First-principles data

crystal; symmetry; theory; result
Ba2Cu2SeSF2; P4mm; r2SCAN shifted to the HSE06 gap; "calculated energy difference ΔE (absorption onset minus band gap) 0.23 eV; threshold energy for direct absorption of 10 per micrometer 3.49 eV; coefficient of direct absorption for 589 nm light 0.00 per μm; ideal solar cell efficiency for a 0.5 μm thick absorber with direct absorption only 6.1 %"
lead scandium indium bromide (Pb2ScInBr8); P2/m; r2SCAN+rVV10; ΔEf -1.24 eV atom⁻¹